{"formula": "tetragonal (P4mm) PbZr0.5Ti0.5O3(001) sandwiched between short-circuited Ag(001) electrodes", "case": "17 cation planes thick, ending in (Zr,Ti)O2, ordered alloy, fcc Ag strained to fit the film, abrupt single-domain model", "xc": "TASK on r²SCAN+rVV10 geometries", "remark": "not checked against measurements; sensitive to the k-mesh; a band edge is near the Fermi level in r2SCAN+rVV10, so carriers may spill into the film", "out-of-plane electric field in the film (negative when opposite to the polarization) [MV/cm]": -5.3}
{"formula": "non-crystalline InGaZnO4", "case": "13 O atoms (those within 4 Å of the defect) at an O vacancy holding one H (charge +1; as H on metal; the missing O was bonded to 2 In and 1 Ga; nearest metals Ga at 1.9 Å, In at 2.1 Å, In at 2.7 Å, In at 3.5 Å and In at 3.6 Å)", "xc": "r2SCAN meta-GGA", "remark": "not checked against measurements; a learned potential made the glass; without the cell's charged background, about 0.2 eV higher per unit of positive charge", "average initial-state O 1s core-level binding energy shift relative to the same atoms in the defect-free structure [eV]": 0.13}
{"formula": "In-Zn-O in the amorphous phase (In:Zn at. ratio 1:1)", "case": "O atom (bonded to 3 In and 1 Zn; 3.28 Å from the defect) at an O vacancy (charge +2; the missing O was bonded to 3 In and 1 Zn; nearest metals In at 2.1 Å, Zn at 2.5 Å, In at 2.6 Å, In at 2.6 Å and In at 3.5 Å)", "xc": "r2SCAN meta-GGA", "remark": "such values missed their lab check; a learned potential made the glass; includes a lasting rearrangement of the glass", "¹⁷O QCC (C_Q) [MHz]": 2.75, "electric field gradient asymmetry parameter": 0.41}
{"formula": "heavily N-doped 4H-SiC (P6_3mc) with 2.78% substitution on the Si sublattice (1.3×10²¹ cm⁻³)", "case": "periodic supercell, dopant charge state q = 0, k site next to 4 C, undoped r2SCAN cell parameters, site point group Cs, SOC not included", "xc": "HSE06 on r²SCAN geometries", "remark": "not checked against measurements; another form is close in energy, and other methods may prefer it; the valence band edge is ill-defined", "computed mean energy of the majority-spin in-gap impurity band above the valence band maximum [eV]": 0.88, "computed in-gap impurity band minimum above the VBM (majority spin) [eV]": 0.60, "computed upper limit of the majority-spin band of impurity gap states above the valence-band maximum (VBM) [eV]": 1.11, "electron filling of the in-gap majority-spin dopant band [%]": 100, "degree of localisation on N of the majority-spin impurity band in the gap [%]": 34, "degree of localisation of the majority-spin in-gap impurity band on the atoms neighbouring N [%]": 32}
{"formula": "amorphous SiO2 with 4.1 OH/nm²", "case": "reaction O-[C3H9Si]* + Ru(EtCp)2 → O-Ru(EtCp)* + [C3H9Si]EtCp (Ru(EtCp)2 = bis(ethylcyclopentadienyl)ruthenium) at a full inhibitor layer of hexamethyldisilazane (bound by SiMe3(NHSiMe3) + H* → SiC3H9* + SiC3H11N; 2.8 per nm²), less one molecule per cell,, 1.45 nm² of surface per supercell", "xc": "rev-vdW-DF2//r²SCAN+rVV10", "remark": "not checked against measurements; one patch of a glass that a learned potential made; the separated products may be too high; the slab has a lower form", "reaction energy to the fully separated products, referenced to the separated reactants [eV]": 3.41}
{"formula": "gas-phase dissociation Mo(MeCp)(CO)(NO)⁺ → Mo(MeCp)(CO)⁺ + NO", "xc": "ωB97M-V//ωB97X-D3(BJ)", "remark": "not checked against measurements; far from the other functionals; the double hybrid and the other functionals disagree", "reaction energy for dissociation at 0 K [eV]": 2.32}
{"formula": "hydroxylated (-111) surface of monoclinic ZrO2, with 4.5 bridging OH groups per nm²", "case": "reaction [C2H5O]* + Ru(EtCp)2 → EtCp* + [C2H5O]Ru(EtCp) (Ru(EtCp)2 = bis(ethylcyclopentadienyl)ruthenium) at a full inhibitor layer of ethanol (bound by EtOH + OH* → C2H5O* + H2O; 4.5 per nm²), less one molecule per cell,, 1.33 nm² of surface per supercell", "xc": "ωB97M-V//r²SCAN+rVV10", "remark": "not checked against measurements; the separated products may be too high", "reaction energy to the fully separated products, referenced to the separated reactants [eV]": 3.15}
{"formula": "a 5-layer stack of GaSe in AbbA CaaC AbbA CaaC AbbA stacking", "case": "sites lettered from the bottom, anions in capitals", "xc": "HSE06 on r²SCAN+rVV10 geometries", "remark": "not checked against measurements", "mean on-site electrostatic potential of layer 2 with respect to that of layer 1 (layers labeled from the bottom) [mV]": 24.7, "mean on-site electrostatic potential of layer 3 with respect to that of layer 2 (layers labeled from the bottom) [mV]": -15.8, "mean on-site electrostatic potential of layer 4 with respect to that of layer 3 (layers labeled from the bottom) [mV]": 15.8, "mean on-site electrostatic potential of layer 5 with respect to that of layer 4 (layers labeled from the bottom) [mV]": -24.7}
{"formula": "the product complex of the gas-phase abstraction Co(tmeda)Cl2 + SiH3 → Co(tmeda)Cl + SiH3Cl", "case": "triplet; tmeda: tetramethylethylenediamine", "xc": "ωB97X-D3(BJ)", "remark": "spin-contaminated", "length of the Co–Cl bond that is cleaved in the reaction [Å]": 4.03, "Mayer bond order of the Co–Cl bond broken in the reaction": 0.03, "silicon–chlorine distance for the bond that the reaction forms [Å]": 2.10, "Mayer bond order for the silicon–chlorine bond established in the course of the reaction": 1.03}
{"formula": "gas-phase ion-pair formation e⁻ + InCl2(OPh) → InCl(OPh)⁺ (rearranged) + Cl⁻ + e⁻", "xc": "PBE0-D3(BJ)//ωB97X-D3(BJ)", "remark": "not checked against measurements", "thermodynamic energy threshold E_thr at 0 K [eV]": 7.51}
{"formula": "BN", "sg": "F-43m", "case": "Ru-for-B substitution (RuB), q = +1", "xc": "r²SCAN + T-matrix", "remark": "not checked against measurements; the defect's scattering is probably a little low; a weak resonance can come from the cell's size", "phonon frequency at the scattering resonance [THz]": 5.2}
{"formula": "gas-phase dissociation SiH(NHMe)⁺ → Si(NHMe)⁺ + H", "xc": "ωB97M-V//ωB97X-D3(BJ)", "remark": "not checked against measurements", "reaction energy for dissociation at 0 K [eV]": 1.43}
{"formula": "AlAs(110) clean surface", "case": "reaction Sn (adatom) + Al (top layer) → Sn (top layer) + Al (adatom) (an adatom's exchange into the top layer), slab model with a 1.36 nm² lateral cell", "xc": "rev-vdW-DF2//r²SCAN+rVV10", "remark": "not checked against measurements", "ΔE_rxn [eV]": 0.55}
{"formula": "the reaction AlH2(EtCp)* → AlH(EtCp)* + H* on Al/Co-terminated CoAl(110)", "xc": "RPBE//rev-vdW-DF2", "remark": "this method puts whole depositions too far uphill", "energy change of the surface reaction, each species adsorbed on its own [eV]": 0.04}
{"formula": "decomposition of surface-bound C2H5 to surface-bound C2H4 and hydrogen adatom on Pt(111)", "xc": "optB88-vdW//rev-vdW-DF2", "remark": "not checked against measurements", "energy change of the surface reaction, each species adsorbed on its own [eV]": -0.17}
{"formula": "chlorine-terminated Si(001)-2×1 surface, in-plane strain −1.5% (positive = tensile)", "case": "reaction SiH4(g) + Cl* → H* + SiH3Cl(g) (exchange with a surface group; the two bonds swap partners) at a surface Si atom, slab model with a 2.29 nm² lateral cell", "xc": "rev-vdW-DF2//r²SCAN+rVV10", "remark": "not checked against measurements; includes a rearrangement after desorption", "energy cost of desorbing the gaseous product from the surface [eV]": -0.21}
{"formula": "AlB2-type ScB2", "case": "r2SCAN-optimized geometry", "xc": "PBEsol + Boltzmann transport with a constant relaxation time", "remark": "the same calculation in r2SCAN missed its lab check on Hall coefficients for a constant mean free path; a component's sign depends on the scattering that is assumed", "ordinary Hall coefficient for B ∥ a and ωcτ ≪ 1 at 295 K (RH < 0 for electrons) [×10⁻¹⁰ m³/C]": 0.859, "normal Hall coefficient at 295 K in a weak magnetic field parallel to c (negative for n-type conduction) [×10⁻¹⁰ m³/C]": 0.728, "orientationally averaged weak-field ordinary Hall coefficient at 295 K [×10⁻¹⁰ m³/C]": 0.815}
{"formula": "reaction Ru(acac)(CO)2* → Ru(acac)(CO)* + CO* on Al-terminated RuAl(100)", "case": "acac: acetylacetonate", "xc": "RPBE//rev-vdW-DF2", "Ea from the adsorbed reactant [eV]": 1.59}
{"formula": "Ir(111) clean surface", "case": "reaction C5H5* → C5H4* + H* (ligand's decomposition on a metal; following CpH → C5H5* + H), slab model with a 1.02 nm² lateral cell", "xc": "rev-vdW-DF2//r²SCAN+rVV10", "remark": "not checked against measurements", "ΔE_rxn [eV]": 0.83, "ΔE to the best-site product found [eV]": 0.82}
{"formula": "the reaction cyclo[C(CHCH3)CHCHCHCH]* + O* → cyclo[C(CHCH2)CHCHCHCH]* + OH* on Ni(111)", "xc": "harmonic transition-state theory on optB88-vdW//rev-vdW-DF2", "remark": "the same calculation in rev-vdW-DF2 missed its lab check on barriers", "log10(kf/s⁻¹) at 200 °C, per site at unit coverages": 1.0, "log10(kf/s⁻¹) at 300 °C, per site at unit coverages": 3.1, "log10(kf/s⁻¹) at 400 °C, per site at unit coverages": 4.6, "log10 kb (s⁻¹ per site, unit coverages) at 300 °C": 3.7}
{"formula": "acac adsorbed on Ru(10-15)", "case": "acac: acetylacetonate", "xc": "rev-vdW-DF2", "nearest surface Ru distance from adsorbate O [Å]": 1.98, "nearest surface Ru distance from adsorbate C [Å]": 2.20, "length of the longest C-C bond within the adsorbed species [Å]": 1.51, "maximum C-O bond length within the adsorbate [Å]": 1.36}
{"formula": "amorphous InGaZnO_x (In/Ga/Zn molar ratio 1/3/2)", "case": "Ga atom (bonded to 4 O at 1.79 to 1.90 Å), undefected host, quenched structure no. 5", "xc": "LAK on r²SCAN geometries", "remark": "such values missed their lab check; a learned potential made the glass", "⁷¹Ga QCC (C_Q) [MHz]": -22.6}
{"formula": "beta-Si3N4", "case": "O-for-N substitution (ON), N 2c site on the threefold axis, +1 charge state, free-carrier scattering neglected, defect concentration 1 × 10²⁰ cm⁻³, directionally averaged", "xc": "r²SCAN + T-matrix and Boltzmann transport", "remark": "this method missed its lab check on dopants that give free carriers; the defect's scattering is probably a little low; this method makes the pure crystal's conductivity far too high", "additional thermal resistivity at 300 K [m K/kW]": 0.47}
{"formula": "monoclinic HfO2(-111) hydroxylated to 2.3 bridged and 2.3 terminal OH groups/nm²", "case": "C atom (in C3H7Cl2Si; bonded to 2 H, C and Si) of reacted Si(nPr)Cl3 (split into C3H7Cl2Si (on Hf and O) and Cl (on Hf)), at a coverage of 0.76/nm²", "xc": "PBEsol ΔSCF on r²SCAN+rVV10 geometries", "remark": "not checked against measurements; other products may be lower", "core-level C 1s binding-energy shift (relative to C bonded to 2 H, C and Si in gaseous Si(nPr)Cl3) [eV]": -1.33}
{"formula": "clean Cu(110) surface", "case": "reaction BuSH → SH* + C4H9* (BuSH = butanethiol), 1.08 nm² of surface per supercell", "xc": "r²SCAN+rVV10", "remark": "not checked against measurements", "reaction energy with the products still adsorbed, referenced to the separated reactants [eV]": -2.13}
{"formula": "SiO2-on-silicon system with (001) substrate orientation", "case": "O atom (bonded to 2 Si at 1.61 to 1.64 Å with an angle of 152°; 2.1 Å from the defect's centre; 0.9 Å into the amorphous SiO2 from the interface) at an O vacancy (charge 0; 0.3 Å into the Si from the interface) in a stack", "xc": "r²SCAN ΔSCF on HSE06 geometries", "remark": "atoms' shifts narrowly missed their lab check; one small model of the interface", "ΔEB(O 1s) relative to the same atom in the defect-free system [eV]": -0.13}
{"formula": "4H-SiC", "case": "Pt at an interstitial site (Pt_i), total magnetic moment 0 μB for q = 0 and 1 μB for q = -1", "xc": "DD-r²SCAN", "remark": "from an extrapolated curve; such values missed their lab check", "energy released on relaxing charge state -1 from the equilibrium geometry of charge state 0 to its own [eV]": 0.75, "electron–phonon coupling strength (Huang–Rhys factor) in charge state -1, from the geometry of charge state 0": 23}
{"formula": "gas-phase dissociation SiMe3Et → SiMe2Et + CH3", "xc": "PBE0-D3(BJ)//ωB97X-D3(BJ)", "remark": "not checked against measurements", "dissociation energy at 0 K [eV]": 3.78}
{"formula": "clean Si(001)-(2×1) whose top two atomic layers are Ge", "case": "reaction SiH4(g) → SiH3* + H* (dissociative adsorption) at the two atoms of one dimer (bare Ge and bare Ge), slab model with a 2.36 nm² lateral cell", "xc": "HSE06-D3(BJ)//r²SCAN+rVV10", "remark": "r2SCAN+rVV10 missed its lab check on barriers", "Ea from the adsorbed state [eV]": 0.70, "ΔE‡ measured from the infinitely separated reactants [eV]": 0.27, "activation energy for the back reaction [eV]": 1.87, "overall activation energy, largest rise from any state to a later one [eV]": 0.70}
{"formula": "clean (100)-oriented TiN surface", "case": "reaction [C4H7O]* + Hf(NMe2)4 → NMe2* + [C4H7O]Hf(NMe2)3* (Hf(NMe2)4 = tetrakis(dimethylamido)hafnium) at a full inhibitor layer of butanal (bound by butanal → C4H7O* + ½ H2; 5.6 per nm²), supercell area 1.78 nm², p_gas = 10 Pa", "xc": "transition-state theory on r²SCAN+rVV10", "remark": "not checked against measurements; from a constrained structure, not a true saddle; the final products' energy is unknown; with estimated vibrations", "log10 of the site-normalised net rate (s⁻¹) at 150 °C, parallel reactions not considered": -40.2, "log10 of the site-normalised net rate (s⁻¹) at 250 °C, parallel reactions not considered": -34.0, "log10 of the site-normalised net rate (s⁻¹) at 350 °C, parallel reactions not considered": -29.7}
{"formula": "SiH3SiH2/NiSi(111) (Ni/Si termination, acac precoverage 1.9 × 10¹⁴ cm⁻²)", "case": "1.54 nm² cell, acac: acetylacetonate", "xc": "rev-vdW-DF2", "remark": "this method missed its lab check on clean surfaces", "ΔE_form (ref. SiH4(g) and H2(g)) [eV]": -0.78}
{"formula": "B substituting for Si at the coincidence interface of Si-terminated CoSi2(111) with two sheets of graphene", "case": "most stable site, one solute atom per 1.10 nm², matched at 3:7 surface cells, rotated by 10.9°, graphene strained by 0.1% and 0.1%", "xc": "r²SCAN+rVV10", "remark": "an idealized interface, with no sites tried inside the graphene", "minimum B-Co distance from the solute [Å]": 1.99, "minimum B-Si distance from the solute [Å]": 2.26, "Bader charge on the B solute atom [e]": -0.33, "Voronoi volume VV of solute B [Å^3]": 10.4}